Simulation summary

According to DD-PBE0 on HSE06 geometries, a pair made of a chlorine-on-carbon substitution and a phosphorus-on-silicon substitution in 4H-silicon carbide (4H polytype, charge +1, spin 1/2, on the hexagonal site of C and the hexagonal site of Si, about Cs symmetry, nucleus: Si with 4 C at 1.88 to 1.90 Å, 2.65 Å from the atom with the most spin, mean of 2 alike) (remark: the isotropic part lacks core polarization) has an isotropic ²⁹Si hyperfine coupling a of -25.8 MHz and an axial ²⁹Si hyperfine coupling b (A∥ = a + 2b) of -1.20 MHz.
At the r2SCAN on HSE06 geometries level, a pair made of substitutional germanium and an interstitial copper atom in diamond cubic silicon in #227 (charge 0, spin 1/2, about C2v symmetry, nucleus: Si with 4 Si at 2.35 Å, 4.77 Å from the atom with the most spin, mean of 2 alike) (remark: probably depends on the cell's size; the isotropic part lacks core polarization) shows an isotropic ²⁹Si hyperfine coupling a of -68.4 MHz and an axial ²⁹Si hyperfine coupling b (A∥ = a + 2b) of -2.42 MHz.